{"formula": "SiCl3 adsorbed on bare Cu(111)", "case": "coverage 1.14 per nm², intact", "xc": "vdW-DF2", "minimum Si-Cu distance between adsorbate Si and surface Cu [Å]": 2.33}